{"compound": "TbAs3Te6", "space_group": "P21/m, no. 11", "method": "r²SCAN+rVV10", "remark": "4f moments left out", "net moment [μB/atom]": 0.0}
{"compound": "Li2IrIn", "space_group": "F-43m, no. 216", "method": "PBEsol", "net moment [μB/atom]": 0.0}